DFT results

When a Li–Sn defect pair (Li_Ga–Sn_Ga) in gallium(III) nitride (GaN) (charge 0, C1 symmetry, atom: the defect's Li, with 4 N as neighbours) is calculated with DFT-r2SCAN, the largest wavenumber from the one-atom partial Hessian (rest of the lattice frozen) is 495 cm^-1, the middle principal Einstein frequency of the atom with the rest of the lattice held fixed is 477 cm^-1 and the lowest principal Einstein frequency of the atom with the rest of the lattice held fixed is 363 cm^-1.
We ran HSE06 at r²SCAN's lattice on substitutional O on the C site in 4H-carborundum (4H polytype, charge 0, Cs symmetry, atom: the defect's O, with 2 Si as neighbours) and found that its largest wavenumber from the one-atom partial Hessian (rest of the lattice frozen) is 800 cm^-1.